| Compound | Symmetry | System | Functional | Remark | Result |
|---|---|---|---|---|---|
| anatase TiO2 | - | Pt_i | r2SCAN with HSE06 band edges | further charges may be stable | free-to-bound emission linewidth at room temperature (electron capture in charge state +5) 0.55 eV |
| HfSiO4 | I41/amd | Si on Hf's site next to Ti on Hf's site | HSE06 | the host may rearrange around Si_Hf–Ti_Hf(+2); shallow levels aren't counted | most positive stable charge state 2 e |
| CaBi2O4 | C2/c | (110) surface, ending in Bi over CaO3, from the bulk band edges | HSE06 | - | CBM depth below vacuum 1.7 eV |
| CdZn4Se4S | Imm2 | hole self-trapping | r2SCAN | no self-trapped carrier was found | polaron binding energy 0.00 eV |
| Hf2TiS6 | C2/m | Ti_i, defect formation energy minimized over growth conditions | r2SCAN+rVV10 with HSE06 band edges | further charges may be stable | formation energy with the Fermi level at midgap -2.22 eV |
| (111)-oriented ScMnRh2 surface | P4/mmm | ScMnRh2-terminated, with ScMnRh2 beneath | r2SCAN | - | E_surf 1.9 J/m^2 |
| SrMgSi | Pnma | neutral V_Sr, Sr-rich | r2SCAN | - | defect formation energy 2.3 eV |
| C | Fd-3m | B_C–C_i complex | r2SCAN | - | (+1/0) level relative to the valence band maximum 0.71 eV; (0/-1) level relative to the valence band maximum 1.84 eV; (-1/-2) level relative to the valence band maximum 4.51 eV |
| ZnInAsTe | R3m | V_Te | r2SCAN+rVV10 with HSE06 band edges | further charges may be stable | E_ZPL (electron capture, initial charge +1) 0.56 eV; Franck-Condon shift dFC for capture of an electron by a center of charge +1 0.68 eV; mean phonon energy Eph for capture of an electron by the +1 charge state 12 meV; Huang–Rhys factor S (lower bound, electron capture, q = +1) 59.0; classical CC-diagram barrier to nonradiative electron trapping by a defect of charge +1 0.01 eV |
| (0001)-oriented BaZn2V2O8 surface | P-3 | terminated by a half layer of Ba, with 3 O beneath | r2SCAN | - | change in distance of the outermost Ba atoms from the slab midplane on relaxation -0.66 Å |
| Y2Br5 | P21/m | - | r2SCAN+rVV10 | - | calculated energy band gap 0.7 eV |
| alpha-MoTe2 | - | Co_Mo | HSE06 | - | (0/-1) level relative to the valence band maximum 0.60 eV; (0/-1) level's depth below the conduction band minimum 0.61 eV; (-1/-2) level relative to the valence band maximum 1.15 eV; (-1/-2) level's depth below the conduction band minimum 0.06 eV |
| (010)-oriented CaAs3 surface | P-1 | Ca-terminated, with 2 As beneath | r2SCAN | - | change in distance of the outermost Ca atoms from the slab midplane on relaxation -0.60 Å |
| (001)-oriented KY2CuS4 surface | Cmcm | terminated by a half layer of KCuS, with S beneath, from the bulk band edges | HSE06 | - | valence band maximum below the vacuum level 5.3 eV |
| GaAs | - | H_i migration, -1 charge state | HSE06 | - | 3D migration barrier 0.98 eV |
| (10-11)-oriented Nb2PtGa3 surface | P63/mmc | terminated by a half layer of Pt, with 2 Ga beneath | r2SCAN | - | change in distance of the outermost Pt atoms from the slab midplane on relaxation -0.41 Å |